[DFT-HSE06] F10HPPb2 in P-1, #2: calculated VBM–CBM gap = 7.0 eV
[r²SCAN+U] I6MnTh in R3, #146: calculated VBM–CBM gap = 3.1 eV
[HSEsol] Se4SrY2 in P2/m, #10: calculated VBM–CBM gap = 1.9 eV
[DFT-HSE06] SO3 (sulfur trioxide) in Ama2, #40: calculated VBM–CBM gap = 6.6 eV
[an optimally tuned hybrid] BeNa2O12Si5 in I-4, #82: calculated VBM–CBM gap = 8.9 eV
[DFT-HSE06] ordered Rb0.5Na2.5As in P-3m1, #164: calculated VBM–CBM gap = 0.7 eV
[an optimally tuned hybrid with spin-orbit coupling] cubic double perovskite barium zinc tungstate: calculated VBM–CBM gap = 4.9 eV
[r²SCAN+U+rVV10] CsFeI4 (cesium tetraiodoferrate(III)) in Pnma, #62: calculated VBM–CBM gap = 1.5 eV
[DFT-PBE] F6GaSc in R-3, #148: calculated VBM–CBM gap = 6.3 eV
[DFT-HSE06] ZrI3 (zirconium triiodide) in C2/c, #15: calculated VBM–CBM gap = 1.2 eV
[DD-r²SCANH with spin-orbit coupling] Cu3Li3O8V2 in Pm, #6: calculated VBM–CBM gap = 2.7 eV
[DFT-PBE] RbNiIO6 in P312: calculated VBM–CBM gap = 1.2 eV
[DFT-HSE06] MgCO3 in Pnma: calculated VBM–CBM gap = 6.7 eV
[DFT-r2SCAN] Ac2Mn3O9 in P-3m1, #164: calculated VBM–CBM gap = 0.9 eV
[r²SCAN+rVV10] LaLi2Ni2 in I4/mmm, #139: calculated VBM–CBM gap = 0.0 eV
[DFT-r2SCAN] InPt4SiTi in P4/mmm, #123: calculated VBM–CBM gap = 0.0 eV
[DFT-HSE06] As2Cl12Mg3 in P3, #143: calculated VBM–CBM gap = 5.1 eV
[DFT-HSE06] Bi2Te3Y4 in R-3m, #166: calculated VBM–CBM gap = 0.3 eV
[DFT-PBE] DyCo3B2 in P6/mmm (remark: 4f levels left out): calculated VBM–CBM gap = 0.0 eV
[DFT-r2SCAN] MgWO4 (magnesium tungstate) in Imma, #74: calculated VBM–CBM gap = 4.9 eV [experiment: MgWO4 (wolframite, P2/c): band gap 4.06 eV (direct, optical absorption)]
[DFT-HSE06] CsPbBr3 (cesium lead bromide) in P6_3/mmc, #194: calculated VBM–CBM gap = 3.0 eV
[LAK] Cs2NaP in P6_3/mmc, #194: calculated VBM–CBM gap = 0.8 eV
[DFT-r2SCAN] Cr2MgMn2Se6 in R-3, #148: calculated VBM–CBM gap = 1.2 eV
[DFT-HSE06] RbPbBr3 (rubidium lead bromide) in Pnma, #62: calculated VBM–CBM gap = 4.2 eV